Q: What does r²SCAN+rVV10 give for HgGeTeO6 (P312)?
A: The D_calc is 7.49 g cm⁻³, the decomposition energy (negative if stable) is -11 meV atom⁻¹ and the cohesive energy per atom is 3.95 eV per atom.

Task: estimate the r2SCAN meta-GGA result for RbTiO3 (P-1).
Answer: B0 64 GPa

Task: estimate the r²SCAN (on a learned potential's structures, which DFT didn't relax again where its forces were small, with any size correction from that potential's own relaxations) result for Na3TaO4 (I-43m).
Answer: lowest energy barrier for long-range migration of interstitial Cu 0.55 eV

Q: What does r2SCAN meta-GGA give for Sc3Zr5Ga2C5Br (R3m)?
A: The B0 is 130 GPa.